Computed values

Calculations on a (100) slab of β-sodium aluminate with r²SCAN yield an Ead (intact H2, r2SCAN) of -0.12 eV.
With r²SCAN, we obtain for the (102) surface of MgGeP2 in I-42d an Ead (intact H2, r2SCAN) of -0.13 eV.
Calculations on a (112) slab of Zn2SeS in P-4m2 with r²SCAN yield an Ead (intact H2, r2SCAN) of -0.06 eV.
With r²SCAN, we obtain for the (11-21) surface of HfCoGa in P-62m an Ead (intact H2, r2SCAN) of -0.26 eV.